Task: estimate the hybrid DFT (HSE06) result for Ga on Al's site in Al8SbAs7 [F-43m] (an ordered alloy, on the 16e site with 3 As + 1 Sb neighbours at a mean 2.49 Å, with the pure elements as reservoirs) (remark: not checked against measurements).
Answer: formation energy for E_F in the middle of the band gap 0.28 eV, thermodynamically stable charge state at E_F = E_VBM + E_g/2 0.00 e and E_form at the VBM (q = 0) 0.28 eV

Task: estimate the hybrid DFT (HSE06) result for an interstitial Au atom in GaAl3P4 [P-43m] (an ordered alloy, with the pure elements as reservoirs) (remark: a lower state may be missing; not checked against measurements).
Answer: formation energy for E_F in the middle of the band gap 2.44 eV, thermodynamically stable charge state at E_F = E_VBM + E_g/2 1 e, E_form at the VBM (q = +1) 1.29 eV and E_form at the VBM (q = -1) 4.72 eV

Task: estimate the hybrid DFT (HSE06) result for La on Al's site in InAl3As4 [P-43m] (an ordered alloy, with the pure elements as reservoirs) (remark: a hybrid suits this metal reservoir poorly; not checked against measurements).
Answer: formation energy for E_F in the middle of the band gap -0.02 eV, thermodynamically stable charge state at E_F = E_VBM + E_g/2 0.00 e and E_form at the VBM (q = 0) -0.02 eV

Task: estimate the r²SCAN+rVV10 with HSE06 band edges result for an interstitial Zn atom in rhombohedral Bi2Se3 (with the pure elements as reservoirs) (remark: a lower state may be missing; not checked against measurements).
Answer: formation energy for E_F in the middle of the band gap -0.67 eV and thermodynamically stable charge state at E_F = E_VBM + E_g/2 2 e